DFT results

RPBE//r2SCAN+rVV10 gives the etch step (*O)Si(OH)3 + H2O(g) → *OH + Si(OH)4(g) (H2O breaking the last Si-O back bond; once the site has reacted with 2 H2O) on noncrystalline SiO2 surface with 4.1 OH per 100 Å² (four-coordinate Si site, Si-O = 1.61/1.61/1.63/1.65 Å in the initial state, 1.63 Å bond dissociates, 1.45 nm² periodic cell) (remark: r2SCAN+rVV10 missed its lab check on barriers; a better way to the gas may need less; one patch of a glass that a learned potential made; one site of one small amorphous model; the surface is metastable, as it has a lower form) a max(E_later − E_earlier) over all pairs of states on the reaction pathway, desorption included of 2.04 eV.
r2SCAN+rVV10 on rescaled rev-vdW-DF2 geometries predicts that outward hopping of atomic B at the Pt(111) facet (2.1 B/nm², most stable site at 2.15–4.3 Å depth → most stable site at depth ≤ 2.15 Å) (remark: not checked against measurements) has an overall energy barrier without zero-point correction of 1.37 eV.
BEEF-vdW on rescaled rev-vdW-DF2 geometries gives C in-diffusion at Al/Co-terminated CoAl(110) (1.5 C atoms/nm², from the lowest-energy site within 2.15 Å below the surface to the lowest-energy site at a depth of 2.15–4.3 Å) (remark: not checked against measurements) an overall energy barrier without zero-point correction of 2.21 eV.
RPBE on rescaled rev-vdW-DF2 geometries gives inward oxygen diffusion at Al3Ta(110) (Al-terminated) (initial state: most stable subsurface site down to 2.15 Å, final state: most stable site 2.15–5 Å deep, moving atom: the most weakly adsorbed of 7 O per cell (10.0 nm⁻²), others remain adsorbed) (remark: not checked against measurements; metastable, as a structure with another adatom moved lies over 1 eV lower) an overall energy barrier without zero-point correction of 1.92 eV.
HSE06-D3(BJ)//r2SCAN+rVV10 with a ωB97M-V cluster correction gives the reaction SiH3(g) + Cl* → SiH3Cl(g) (abstraction by a radical) at a surface Ge atom next to Si on Cl-terminated Si(001)-(2×1) (2.36 nm² slab cell) (remark: r2SCAN+rVV10 missed its lab check on barriers; no saddle was found) a max(E_j − E_i) over all states i and later states j of the reaction path, including the desorbed state of 0.31 eV.
rev-vdW-DF2//r2SCAN+rVV10 predicts that the etch step *Zr + *OH + HF(g) → *Zr-F + H2O(g) (HF turning OH into H2O; once the site has reacted with 1 HF) on clean m-ZrO2(-111) (lateral cell area of 1.33 nm²) (remark: not checked against measurements; no saddle was found; the barrier from the intact adsorbed state is unknown) has a largest cumulative energy rise from any state to a later one on the reaction and desorption pathway of 0.69 eV.
r2SCAN+rVV10 predicts that the reaction N-H* + MgCp2 → N-Mg(C5H5)* + CpH (first ligand exchange) on (0001) surface of β-Si3N4 covered by 6.0 NH2 and 6.0 NH per nm² (1.50 nm² slab cell) (remark: this method missed its lab check on barriers; a higher saddle may lie on the way; includes a rearrangement after desorption) has a max(E_j − E_i) over all states i and later states j of the reaction path, including the desorbed state of 1.36 eV.
ωB97M-V//r2SCAN+rVV10 predicts that the ligand transfer F* + SiCl(CH3)3 → Cl* + SiF(CH3)3, which hands Cl to a top La atom (originally bonded to 9 F) on LaF3(0001) slab (lateral cell area of 1.33 nm²) (remark: r2SCAN+rVV10 missed its lab check on barriers; includes a rearrangement after desorption) has a largest cumulative energy rise from any state to a later one on the reaction and desorption pathway of 0.71 eV.
rev-vdW-DF2//r2SCAN+rVV10 gives the etch step *NbO + *Cl → NbOCl(g) (the Nb is an adatom, and takes Cl from the terrace) on Nb(110) with 0.8 Cl/nm² on the terrace (lateral cell area of 1.23 nm²) (remark: not checked against measurements; its electronic state is in doubt; the open-shell product is less sure; the saddle may be that of another motion) a largest cumulative energy rise from any state to a later one on the reaction and desorption pathway of 5.57 eV.
r2SCAN+rVV10 predicts that the reaction O-H* + Hf(OtBu)4 → O-Hf(OtBu)3* + tBuOH (first ligand exchange) on hydroxylated monoclinic HfO2(-111), with 2.3 terminal OH and 2.3 bridging OH per nm² (1.31 nm² cell) (remark: this method missed its lab check on barriers; a higher saddle may lie on the way) has a max(E_j − E_i) over all states i and later states j of the reaction path, including the desorbed state of 1.53 eV.
RPBE//r2SCAN+rVV10 gives the etch step *MoI3 + *I → MoI4(g) (the Mo is an adatom, and takes I from the terrace) on Mo(110) with 3.6 I per nm² on its terrace (1.12 nm² cell) (remark: not checked against measurements; the open-shell product is less sure) a largest cumulative energy rise from any state to a later one on the reaction and desorption pathway of 3.87 eV.
HSE06-D3(BJ)//r2SCAN+rVV10 with a ωB97M-V cluster correction predicts that the etch step (*Ge)GeF3 + HF(g) + HF(g) → *GeH + GeF4(g) + HF(g) (HF breaking the last Ge-Ge back bond, with a second HF as the proton's relay; once the site has reacted with 2 HF) on dimerized Ge(100)-(2×1) with one terminal Ge-H bond per dimer atom (periodic slab with a lateral area of 1.28 nm²) (remark: r2SCAN+rVV10 missed its lab check on barriers; a barrierless path may exist; a better way to the gas may need less; other bonds change too; the products lie above the transition state; the saddle covers only part of the step) has a max(E_later − E_earlier) over all pairs of states on the reaction pathway, desorption included of 2.28 eV.